DFT results

Within RPBE on rescaled rev-vdW-DF2 geometries, H out-diffusion at the Al/Ir-terminated IrAl(110) surface (2.0 H atoms/nm², from its most stable site 2.15 to 4.3 Å deep to that up to 2.15 Å deep) (remark: not checked against measurements) is found to have an overall barrier (without zero-point energy) of 0.31 eV.
Within r²SCAN+rVV10, a Cl atom (bonded to Ta; accepting an H bond from O; one of 4 alike) of intact adsorbed TaCl5 on amorphous Al2O3 with 7.2 OH per nm² (coverage 0.90 per nm²) (remark: one small patch, and a learned potential made the glass; the surface is metastable, as it has a lower form; a bond of the surface opens) is found to have a bond length Cl-Ta of 2.49 Å, a hydrogen-bond length from H to its acceptor (accepted from O) of 1.96 Å and a height above the adsorbate-free surface's top heavy atom of 0.3 Å.
normal In-O bond near the interface of a-HfO2 on a-InGaZn4O7 (0.7 Å into the amorphous InGaZn4O7 from interface 2, total charge 0, reaction: among the atoms of In-O + HF, a step that breaks Ga-F, Zn-O, Zn-O, Zn-O, O-Hf, Hf-O, Hf-O and O-H and forms Zn-F, Zn-O, Zn-O, O-Hf, O-Hf, Hf-O, Hf-O and O-H) was studied in RPBE (remark: one path at one site in one model; a more direct path may be much lower; an end point may not be fully relaxed; may include a change elsewhere in the stack; more than one step, with one saddle converged; not checked against measurements), where its forward barrier equals 1.11 eV and its reverse barrier equals 0.79 eV.
rutile TiO2 with 2 Ga for Ti and 2 Cl for O in 8 formula units (lowest arrangement found, stress-free, space group Cm, the ideal rutile cell's axes a ≤ b) was studied in DFT-PBEsol (remark: not checked against measurements), where its lattice constant a equals 4.894 Å, its lattice constant b equals 4.894 Å, its lattice constant c equals 2.964 Å, its volume per formula unit equals 35.07 Å³ and its largest deviation of a cell angle from 90° equals 8.9 degrees.
Ca on In's site at the coherent twin boundary on (111) in InP (F-43m) (a rotation twin, charge -1) was studied in r²SCAN (VASP), where its Bader charge of Ca (on the site nearest the fault plane) equals 1.4 e, its shortest Ca-P distance (on the site nearest the fault plane) equals 2.733 Å, its displacement of Ca off its site (on the site nearest the fault plane) equals 0.03 Å, its Bader charge of Ca (far from the fault) equals 1.4 e, its shortest Ca-P distance (far from the fault) equals 2.731 Å and its displacement of Ca off its site (far from the fault) equals 0.02 Å.
InGaZnO4 in the R3m structure with 25% Zr occupancy of the Zn positions (dopant density 3.1×10²¹ cm⁻³) (crystal with Ga and Zn in separate layers, periodic array of neutral dopants, at the undoped r2SCAN lattice, no spin-orbit coupling) was studied in LAK on r²SCAN geometries (remark: not checked against measurements), where its Fermi level above the conduction band edge (undoped host with as many electrons in rigid bands) equals 2.663 eV and its density of states at the Fermi level (undoped host with as many electrons in rigid bands) equals 5.5e+21 per eV per cm³.
the gas-phase dissociative electron attachment e⁻ + C2HF5 → CF3CHF + F⁻ (parent molecule: pentafluoroethane) was studied in B2GP-PLYP-D3(BJ)//ωB97X-D3(BJ) (remark: not checked against measurements), where its thermochemical threshold energy at 0 K equals 1.58 eV.
Within HSE06-D3(BJ)//r²SCAN+rVV10, the reaction O-H* + WCl5 → O-WCl4* + HCl at a full inhibitor layer of acetic acid (bound by AcOH + OH* → C2H3O2* + H2O; 3.4 per nm²) on amorphous SiO2 with 4.1 OH/nm² (1.45 nm² cell) (remark: not checked against measurements; one patch of a glass that a learned potential made; the slab has a lower form) is found to have a transition-state energy (relative to the separated reactants) of 1.49 eV, an activation barrier (from the adsorbed state) of 2.76 eV, a shift of the transition-state energy by the inhibitor (inhibited less uninhibited surface, each at its best site) of 2.04 eV, a reaction energy (from the separated reactants to the adsorbed products) of 1.20 eV and a reaction energy (from the separated reactants to the separated products) of -0.18 eV.
acetylacetone (enol) adsorbed on fluorinated monoclinic ZrO2(-111), with 18.0 F per nm² (coverage 0.75 per nm², intact) was studied in RPBE-D3//r²SCAN+rVV10 (remark: not checked against measurements; the surface is metastable, as it has a lower form; a bond of the surface opens), where its adsorption energy (negative if bound) equals -0.91 eV.
(111) cleavage through a layer of substitutional Cu on Ag sites in Ag (Fm-3m, No. 225) (3.42 Cu per nm² or 1 per 4 primitive cells of the plane, neutral cell, cut between atomic planes 2.37 Å apart) was studied in r²SCAN+rVV10 on r²SCAN geometries (remark: not checked against measurements), where its change in the rigid work of separation per Cu atom (from the pure crystal's) equals 0.20 eV, its peak traction (in rigid separation, estimated at r2SCAN's peak opening) equals 14.8 GPa and its relative change in the peak traction (from the pure crystal's, estimated at r2SCAN's peak opening) equals 6.0 %.
Within r²SCAN+rVV10, an N atom (bonded to 3 Si, and to Cu of the surface) of intact adsorbed trisilylamine on adsorbate-free Cu (111) facet (coverage 1.14 per nm²) is found to have a shortest bond length N-Si of 1.76 Å, a longest bond length N-Si of 1.77 Å, a bond length N-Cu (to the surface) of 2.34 Å and a height above the adsorbate-free surface's top heavy atom of 2.3 Å.
Within r²SCAN ΔSCF on r²SCAN+rVV10 geometries, an N atom (in C6H18HfN3; bonded to 2 C and Hf; N-C 1.45 Å, N-Hf 2.04 Å) of the adsorbed product of the step Hf(NMe2)4 → Hf(NMe2)3* + NMe2* on clean rutile-TiO2(110) slab (coverage 0.87 per nm²) (remark: not checked against measurements; the product may have lower forms) is found to have a core-level N 1s binding-energy shift (relative to N bonded to 2 C and Hf in gaseous Hf(NMe2)4) of 0.43 eV, an initial-state part of the N 1s shift (relative to N bonded to 2 C and Hf in gaseous Hf(NMe2)4) of 1.62 eV and a final-state (screening) part of the N 1s shift (relative to N bonded to 2 C and Hf in gaseous Hf(NMe2)4) of -1.19 eV.